DFT results

formula, symmetry, theory, result
trigonal NaLiMgO2, P3m1, r2SCAN shifted to the HSE06 gap, static index of refraction (electronic only) 1.62; electronic contribution to the dielectric constant 2.62; refractive index n (λ = 589 nm) 1.64; optical birefringence (λ → ∞) 0.045; birefringence Δn at 589 nm 0.050; Abbe number (νd) 40
orthorhombic Zn2(OH)3Cl, Pnma, r2SCAN shifted to the HSE06 gap, static index of refraction (electronic only) 1.70; electronic contribution to the dielectric constant 2.90; refractive index n (λ = 589 nm) 1.72; optical birefringence (λ → ∞) 0.011; birefringence Δn at 589 nm 0.012; Abbe number (νd) 53
tetragonal TeO2F2, P4/mmm, r2SCAN+rVV10 shifted to the HSE06 gap, static index of refraction (electronic only) 1.53; electronic contribution to the dielectric constant 2.34; refractive index n (λ = 589 nm) 1.55; optical birefringence (λ → ∞) 0.069; birefringence Δn at 589 nm 0.081; lowest photon energy with direct absorption coefficient α_dir ≥ 1 μm⁻¹ 3.75 eV
Cs2CaYbSb2, P-4m2, r2SCAN+rVV10 shifted to the HSE06 gap, static index of refraction (electronic only) 2.30; electronic contribution to the dielectric constant 5.30; refractive index n (λ = 589 nm) 2.62; optical birefringence (λ → ∞) 0.013; birefringence Δn at 589 nm 0.019; lowest photon energy with direct absorption coefficient α_dir ≥ 1 μm⁻¹ 2.19 eV
glaserite-type K3ScV2O8, -, r2SCAN shifted to the HSE06 gap, static index of refraction (electronic only) 1.87; electronic contribution to the dielectric constant 3.50; refractive index n (λ = 589 nm) 1.92; optical birefringence (λ → ∞) 0.066; birefringence Δn at 589 nm 0.069; Abbe number (νd) 27
HgGaAlS4, I-4, r2SCAN shifted to the HSE06 gap, static index of refraction (electronic only) 2.35; electronic contribution to the dielectric constant 5.53; refractive index n (λ = 589 nm) 2.48; optical birefringence (λ → ∞) 0.060; birefringence Δn at 589 nm 0.070; Abbe number (νd) 13
SrEu(CN2)Br2, Cm, r2SCAN shifted to the HSE06 gap, static index of refraction (electronic only) 1.83; electronic contribution to the dielectric constant 3.34; refractive index n (λ = 589 nm) 1.87; optical birefringence (λ → ∞) 0.210; birefringence Δn at 589 nm 0.227; Abbe number (νd) 22
triclinic Al2CrS4, P-1, r2SCAN shifted to the HSE06 gap, static index of refraction (electronic only) 2.45; electronic contribution to the dielectric constant 5.99; refractive index n (λ = 589 nm) 2.58; optical birefringence (λ → ∞) 0.134; birefringence Δn at 589 nm 0.224; lowest photon energy with direct absorption coefficient α_dir ≥ 1 μm⁻¹ 2.51 eV
triclinic C11H9CuIN3O, P-1, r2SCAN+rVV10 shifted to the HSE06 gap, static index of refraction (electronic only) 1.85; electronic contribution to the dielectric constant 3.41; refractive index n (λ = 589 nm) 1.92; optical birefringence (λ → ∞) 0.244; birefringence Δn at 589 nm 0.281; lowest photon energy with direct absorption coefficient α_dir ≥ 1 μm⁻¹ 2.71 eV
C9H12Cl2N4, P-1, r2SCAN+rVV10 shifted to the HSE06 gap, static index of refraction (electronic only) 1.72; electronic contribution to the dielectric constant 2.97; refractive index n (λ = 589 nm) 1.75; optical birefringence (λ → ∞) 0.237; birefringence Δn at 589 nm 0.261; Abbe number (νd) 33
LiTl2RuCl6, P-3m1, r2SCAN+rVV10 shifted to the HSE06 gap, static index of refraction (electronic only) 2.04; electronic contribution to the dielectric constant 4.18; refractive index n (λ = 589 nm) 2.18; optical birefringence (λ → ∞) 0.054; birefringence Δn at 589 nm 0.214; lowest photon energy with direct absorption coefficient α_dir ≥ 1 μm⁻¹ 2.14 eV
orthorhombic CsCo2PaO6, Cmcm, r2SCAN+U shifted to the HSE06 gap, static index of refraction (electronic only) 1.97; electronic contribution to the dielectric constant 3.86; refractive index n (λ = 589 nm) 2.05; optical birefringence (λ → ∞) 0.256; birefringence Δn at 589 nm 0.314; Abbe number (νd) 15